Computed values

Compound & System & Theory & Remark & Result \\
\hline
Ge(110):H (1 H per top Ge) & etch step (*Ge)(*GeH)2GeH + HCl(g) → (*Ge)(*GeH)2GeCl + H2(g) (HCl replacing H), supercell cross-section 1.36 nm² & rev-vdW-DF2//r2SCAN+rVV10 & not checked against measurements; a state may be no true minimum & energy of the adsorbed products relative to the separated reactants -0.81 eV; energy required to desorb the volatile reaction product 0.04 eV \\
reaction Rh(EtCp)(chd)* + O* → Rh(cyclo[CH2CHCHCHCHCH])(EtCp)* + OH* on Rh(211) & chd: 1,3-cyclohexadiene & rev-vdW-DF2 & this method puts whole depositions too far uphill; a bond is so stretched that an adsorbate may be little more than its pieces & ΔE_rxn (species adsorbed separately) -1.80 eV \\
Si2H6* dissociation to 2 SiH3* on Ir(111) pre-covered with 7.8 Si atoms/nm² & cell cross-section 1.03 nm^2 & r2SCAN+rVV10//rev-vdW-DF2 & not checked against measurements & ΔE_rxn (species adsorbed separately) -1.60 eV \\
amorphous HfO2 with 6.7 OH per nm² & reaction [C6H6N]* + Hf(MeCp)2Me(OMe) → Me* + [C6H6N]Hf(MeCp)2(OMe) (Hf(MeCp)2Me(OMe) = methoxo(methyl)bis(methylcyclopentadienyl)hafnium) at a full inhibitor layer of aniline (bound by aniline + OH* → C6H6N* + H2O; 4.2 per nm²), 1.19 nm² cell & ωB97M-V//r2SCAN+rVV10 & not checked against measurements; one patch of a glass that a learned potential made & reaction energy from the separated reactants to the adsorbed products -0.69 eV; energy of the separated products relative to the separated reactants 0.44 eV \\
CH2CCH* → CH2* + CHC* over the Si-terminated (011) facet of IrSi (b < a < c) & - & RPBE//rev-vdW-DF2 & not checked against measurements & ΔE_rxn (species adsorbed separately) 0.40 eV \\
surface reaction HCHO_ads → CH2_ads + O_ads on CoSi(100), Co/Si termination & - & optB88-vdW//rev-vdW-DF2 & not checked against measurements & ΔE_rxn (species adsorbed separately) -0.56 eV \\
the reaction Ta(NH)Br* → Ta(NH)* + Br* on N-terminated ε-TaN(10-11) & - & optB88-vdW//rev-vdW-DF2 & this method puts whole depositions too far uphill & ΔE_rxn (species adsorbed separately) 0.15 eV \\
a-Ta2O5 (4.7 OH/nm²) & reaction [C2H5O]* + MoCl5 → Cl* + [C2H5O]MoCl4 at a full inhibitor layer of ethanol (bound by EtOH + OH* → C2H5O* + H2O; 4.7 per nm²), less one molecule per cell,, simulation cell cross-section 1.27 nm² & rev-vdW-DF2//r2SCAN+rVV10 & not checked against measurements; in the adsorbed product the ligand only bridges to the surface; one patch of a glass that a learned potential made; the slab has a lower form & reaction energy from the separated reactants to the adsorbed products -1.09 eV \\
breakdown of SiHCH3 already adsorbed on tungsten (110) into CH3* and SiH* & - & r2SCAN+rVV10//rev-vdW-DF2 & not checked against measurements & ΔE_rxn (species adsorbed separately) -0.18 eV \\
a-SiO2 (4.1 OH/nm²) & reaction O-H* + Hf(NEtMe)4 → O-Hf(NEtMe)3* + HNEtMe (with further changes of bonds; Hf(NEtMe)4 = tetrakis(ethylmethylamido)hafnium), simulation cell cross-section 1.45 nm² & r2SCAN+rVV10 & not checked against measurements; one patch of a glass that a learned potential made; other bonds change too; the slab has a lower form & reaction energy from the separated reactants to the adsorbed products -3.45 eV; energy of the separated products relative to the separated reactants -2.05 eV; energy cost of desorbing the volatile by-product 1.40 eV \\
SiFI_ads → SiF_ads + I_ads on silicon-terminated Mo3Si(110) & - & RPBE//rev-vdW-DF2 & not checked against measurements & ΔE_rxn (species adsorbed separately) -0.08 eV \\
the reaction Mo(CH2CHCH2)Cp(CO)* → Mo(CH2CHCH2)(Cp)* + CO* on Mo(111) & - & RPBE//rev-vdW-DF2 & this method puts whole depositions too far uphill & ΔE_rxn (species adsorbed separately) -0.44 eV \\